DFT results

With r2SCAN+DMFT at 600 K with a fixed double counting, paramagnetic, we obtain for Hf3Co4Ru2Sn3 in I4/mmm (double counting: fixed, bands: r2scan, kelvin: 600) an E_g (DMFT, paramagnetic) of 0.0 eV, a largest long-lived local moment of the paramagnet along a single axis from dynamical mean-field theory of 0.49 μB and a largest instantaneous local magnetic moment along one axis from DMFT of 1.42 μB.
Calculations on the (10-12) surface of chromium germanium carbide MAX phase in P6_3/mmc with DFT (r2SCAN) yield an E_vac − E_F of 4.4 eV.
With DFT (r2SCAN), we obtain for LiCa2Mn2P3 in Cmcm an E(lowest non-FM order) − E(FM) of -375 meV per magnetic atom.
With DFT (r2SCAN), we obtain for Ca2ZrO3 in P6_3/mmc a volume of 13 Å³ per atom.
With DFT (r2SCAN), we obtain for Ra2BaIrO6 in I4/m (remark: the magnetic order is undecided) a total magnetic moment per atom of 0.1 μ_B/atom.
With hybrid DFT (HSE06), we obtain for ordered KTe0.5Se1.5 in P2_1/c a calculated direct band gap of 2.43 eV.
Calculations on the (100) surface of Si4C2ON2 in Pnma with DFT (r2SCAN) yield a surface energy per unit area of 1.8 J/m^2.
Calculations on MgFeGeVO6 in P1 with r2SCAN+U yield a ΔE_f of -2.2 eV per atom.